First-principles data

We ran r²SCAN+rVV10 on KRbGeI4 (#107) and found that its number of electrons in occupied 4p states per Rb atom is 6.0, its band center ε_4p − E_VBM of occupied Rb states is -11.18 eV, its number of electrons in occupied 3p states per K atom is 6.0, its band center ε_3p − E_VBM of occupied K states is -14.28 eV, its number of electrons in occupied 4s states per Ge atom is 1.9 and its band center ε_4s − E_VBM of occupied Ge states is -7.19 eV.
When NiCoZr4P2 (#6) is calculated with r²SCAN, the number of electrons in occupied 3p states per P atom is 3.8 and the occupied P 3p band centre relative to EF is -4.25 eV.
We ran r²SCAN+U on CrSmTeO6 (#163) and found that its number of electrons in occupied 5d states per Sm atom is 1.1, its band center ε_5d − E_VBM of occupied Sm states is -3.78 eV, its number of electrons in occupied 3d states per Cr atom is 4.1, its band center ε_3d − E_VBM of occupied Cr states is -1.92 eV, its number of electrons in occupied 5s states per Te atom is 0.7 and its band center ε_5s − E_VBM of occupied Te states is -9.88 eV.
When C16H18N2Zn (#2) is calculated with r²SCAN+rVV10, the number of electrons in occupied 2p states per C atom is 2.8 and the band center ε_2p − E_VBM of occupied C states is -5.14 eV.
We ran r²SCAN on Pt4VCa2Ge3 (#115) and found that its number of electrons in occupied 4p states per Ge atom is 3.2 and its occupied Ge 4p band centre relative to EF is -3.87 eV.
When K3Pu2O7 (Cmc21) is calculated with r²SCAN+U, the number of electrons in occupied 3p states per K atom is 6.0, the band center ε_3p − E_VBM of occupied K states is -12.31 eV, the number of electrons in occupied 6d states per Pu atom is 1.6, the band center ε_6d − E_VBM of occupied Pu states is -3.31 eV, the number of electrons in occupied 5f states per Pu atom is 4.7 and the band center ε_5f − E_VBM of occupied Pu states is -1.91 eV.
We ran r²SCAN+U on SrAg3Co4O12 (Im-3) and found that its number of electrons in occupied 4d states per Ag atom is 9.1, its occupied Ag 4d band centre relative to EF is -4.05 eV, its number of electrons in occupied 3d states per Co atom is 7.0, its occupied Co 3d band centre relative to EF is -3.59 eV, its number of electrons in occupied 2p states per O atom is 5.0 and its occupied O 2p band centre relative to EF is -3.26 eV.
We ran r²SCAN on Zn2AuCa2As3 (#194) and found that its number of electrons in occupied 4p states per As atom is 4.7 and its occupied As 4p band centre relative to EF is -3.55 eV.
When AgCuSc2 (#123) is calculated with r²SCAN, the number of electrons in occupied 3d states per Sc atom is 1.9, the occupied Sc 3d band centre relative to EF is -1.79 eV, the number of electrons in occupied 3d states per Cu atom is 9.7, the occupied Cu 3d band centre relative to EF is -3.36 eV, the number of electrons in occupied 4d states per Ag atom is 9.7 and the occupied Ag 4d band centre relative to EF is -5.37 eV.
We ran r²SCAN+rVV10 on InHg2AgSe4 (#121) and found that its number of electrons in occupied 4d states per Ag atom is 9.8, its occupied Ag 4d band centre relative to EF is -3.25 eV, its number of electrons in occupied 5d states per Hg atom is 10, its occupied Hg 5d band centre relative to EF is -6.75 eV, its number of electrons in occupied 5s states per In atom is 1.0 and its occupied In 5s band centre relative to EF is -6.50 eV.
When Pd2La2Te (#127) is calculated with r²SCAN+rVV10, the number of electrons in occupied 5d states per La atom is 2.1, the occupied La 5d band centre relative to EF is -2.78 eV, the number of electrons in occupied 4f states per La atom is 0.2, the occupied La 4f band centre relative to EF is -2.31 eV, the number of electrons in occupied 4d states per Pd atom is 9.2 and the occupied Pd 4d band centre relative to EF is -3.41 eV.
When Al4Ti3C6 (#166) is calculated with r²SCAN, the number of electrons in occupied 3d states per Ti atom is 2.7, the occupied Ti 3d band centre relative to EF is -3.07 eV, the number of electrons in occupied 3p states per Al atom is 1.5, the number of electrons in occupied 2p states per C atom is 3.7 and the occupied C 2p band centre relative to EF is -2.93 eV.